Computed values

1. Ti3ZnC (Pm-3m): r2SCAN meta-GGA ħω_p 3.5 eV, Fermi velocity v_F (rms) 0.34 ×10⁶ m/s, total density of states at E_F (spin up + spin down) 0.58 per eV per atom, electron-phonon coupling strength 0.31, electron-phonon coupling parameter for transport 0.36, energy below which phonons contribute 50% of the transport coupling constant λ_tr 26 meV
2. monoclinic WCa2O5 (C2): r2SCAN meta-GGA most intense Raman peak 835 cm^-1, percent of the area under the Raman spectrum due to the strongest band 36, scattering efficiency of the strongest Raman-active phonon 200 ×10⁻⁹ per cm per sr, Raman scattering efficiency integrated over the whole spectrum 550 ×10⁻⁹ per cm per sr, directionally averaged high-frequency permittivity 3.42
3. rhombohedral ordered Cd0.8Zn0.2Te (R3m), conduction-band electrons: r²SCAN + spin-orbit coupling S (600 K, doping 1e+18 cm⁻³) -295 μV K⁻¹, S (600 K, doping 1e+19 cm⁻³) -128 μV K⁻¹, S (600 K, doping 1e+20 cm⁻³) -39 μV K⁻¹
4. orthorhombic SnIn2S4 (Cmcm): r2SCAN meta-GGA (remark: has imaginary modes; without LO-TO splitting) top zone-centre optical mode 308 cm^-1